Simulation summary

a mean-field microkinetic model on rev-vdW-DF2 (worse than guessing on published processes) predicts that thermal ALD of Ir on Ir(111) using IrF<sub>6</sub> and SiH<sub>4</sub> (doses: 10 Pa for 2 s then 100 Pa for 10 s, with 5 s purges) (remark: this model missed its lab check; some by-products' volatility is assumed; self-limited growth) has a net Ir GPC at 400 °C of 0.90 atoms/nm².